{"formula": "(100) Ge3Si2C surface", "sg": "Imm2, no. 44", "case": "5.5 Å thick", "xc": "PET-MAD-S 1.6 (machine-learned potential)", "surface energy σ [J m⁻²]": 1.25}
{"formula": "cubic BaSnO3", "xc": "LAK", "calculated VBM–CBM gap [eV]": 1.55, "expt.": "band gap 3.1 eV (perovskite)"}
{"formula": "Ba2SrPbHf4O12", "sg": "I4/mmm, no. 139", "xc": "LAK", "calculated VBM–CBM gap [eV]": 4.55}
{"formula": "GaAlAs2", "sg": "R3m, no. 160", "xc": "vdW-DF-cx", "calculated largest energy gap near the Fermi level [eV]": 0.659, "calculated energy gap between occupied and unoccupied states [eV]": 0.659}